Calculated properties

crystal & space group & case & functional & remark & result \\
\hline
zirconium(IV) oxide & P4$_{2}$/nmc, no. 137 & tetragonal structure, in tension along [001], other stresses relaxed & RPBE & past the first instability in r2SCAN & true axial stress σ$_{t}$ under 5% tensile strain 7.02 GPa; true axial stress σ$_{t}$ under 7.5% tensile strain 8.79 GPa; true axial stress σ$_{t}$ under 10% tensile strain 9.87 GPa; true axial stress σ$_{t}$ under 12.5% tensile strain 10.4 GPa; true axial stress σ$_{t}$ under 15% tensile strain 10.5 GPa; true axial stress σ$_{t}$ under 17.5% tensile strain 10.3 GPa \\
Si(111), with one H on each top Si atom, then modified (added H: 6.9 per nm²) & - & recoil ejection of SiH3 from the surface, SiH$_{3}$ recoiling as a unit along the outward normal, bound to the surface by 1 Si–Si bond, its Si initially 0.68 Å below the uppermost atom, 1.15 nm² supercell at 0 K & PBEsol on r2SCAN geometries & the same calculation in r2SCAN missed its lab check on differences between elements' cohesive energies & unrelaxed removal energy of neutral SiH$_{3}$ (all atoms fixed) 3.05 eV \\
single gas-phase pair of neutral V and Fe atoms & - & lowest-energy state found, zero impact parameter, as a function of c.m. collision energy & scalar-relativistic CCSD(T) & not checked against measurements; less sure, as one determinant describes the pair poorly & classical turning point at 1 eV 1.452 angstrom; classical turning point at 3 eV 1.376 angstrom; classical turning point at 10 eV 1.241 angstrom \\
oxygen atom bound to the bare gold(111) surface & - & surface concentration 0.86E14 cm-2 & r2SCAN+rVV10 & the real surface's reconstruction is left out & total Bader charge summed over the adsorbate atoms, net of nuclear charge -0.82 e; Δφ upon adsorption 0.17 eV; magnitude of the net Hirshfeld spin moment on the adsorbate 0.00 μ_B \\
gas-phase reaction ZnMe(SiH3) → ZnMe + SiH3 & - & - & PBE0-D3(BJ) & - & reactant Zn-Si distance to the leaving group 2.356 angstrom; total Mayer-Wiberg bond order to the leaving ligand 0.63; relaxed bond force constant k$_{relaxed}$ for the bond that dissociates 134 N/m; total Bader charge of the departing ligand in the reactant complex -0.15 e; vertical electronic dissociation energy (unrelaxed fragments) 294 kJ mol⁻¹ \\
HfO$_{2}$ on InGa$_{3}$Zn$_{2}$O$_{8}$ (both amorphous) & - & O vacancy with added N (charge -1; 6.2 Å into the amorphous InGa3Zn2O8 from the interface; nearest its centre are N at 0.0 Å, Ga at 1.9 Å and Ga at 1.9 Å) in a stack & PBEsol on HSE06 geometries & atoms' shifts narrowly missed their lab check; one small model of the interface; includes a wider rearrangement of the stack & defect-induced initial-state Ga 2p binding-energy shift for one atom 1.9 Å from the defect center (lower-valued of 2 site types at that distance) -0.55 eV; defect-induced chemical shift of the gallium 2p binding energy (initial state, one atom, higher-valued of 2 environments at 1.9 Å from the defect centre) -0.33 eV; initial-state contribution to the defect-induced Zn 2p binding-energy shift of an atom 2.1 Å from the defect's center 0.33 eV; initial-state contribution to the defect-induced In 3d binding-energy shift of an atom 2.2 Å from the defect's center -0.14 eV; initial-state contribution to the defect-induced O 1s binding-energy shift of an atom 2.9 Å from the defect's center -0.23 eV; defect-induced initial-state O 1s binding-energy shift for one atom 3.0 Å from the defect center (lower-valued of 2 site types at that distance) -0.34 eV \\
tantalum monoarsenide & I4$_{1}$md, no. 109 & self-supporting film (orientation (100), thickness 1.72 nm), 10-monolayer film, J ∥ [001], 300 K & RPBE on rescaled r2SCAN geometries & not checked against measurements; very sensitive to the Fermi level & ballistic electrical conductance per unit width with a rigid -0.2 eV shift of the Fermi level 2.61 G₀/nm; ballistic electrical conductance per unit width with a rigid -0.1 eV shift of the Fermi level 2.37 G₀/nm; ballistic electrical conductance per unit width with a rigid +0.1 eV shift of the Fermi level 2.14 G₀/nm; ballistic electrical conductance per unit width with a rigid +0.2 eV shift of the Fermi level 3.47 G₀/nm \\
amorphous HfO2 with 6.7 OH per nm² & - & reaction O-H* + Hf(NMe2)4 → O-Hf(NMe2)3* + HNMe2 (Hf(NMe2)4 = tetrakis(dimethylamido)hafnium) at a full inhibitor layer of pyrrole (bound by pyrrole + OH* → C4H4N* + H2O; 3.3 per nm²), 1.19 nm² cell, gas at 10 Pa & transition-state theory on HSE06-D3(BJ)//r2SCAN+rVV10 & not checked against measurements; an unconfirmed saddle; one patch of a glass that a learned potential made; with estimated vibrations & activation energy for reaction out of the adsorbed state from the Arrhenius equation at 250 °C 1.05 eV; log10 of the first-order rate constant for reaction of the adsorbed species, in s⁻¹, at 250 °C -2.4; log k$_{b}$ (base 10, backward reaction, s⁻¹) at 250 °C 10.8; lg of the reactive collision probability at the surface at 250 °C -12.0 \\